Calculated properties

AgO₄I [I4̄2m], substitutional Se on the I site, 1 in 4 by r²SCAN+rVV10 (remark: doubtful) → M_tot per cell 1 μB, largest single-site spin moment (m_max) 0.175 μB
Ge₅HfN₈ [Pm], substitutional C on the N site (site 1 of 8), 1 in 16 by PBE → M_tot per cell 1 μB, largest single-site spin moment (m_max) 0.441 μB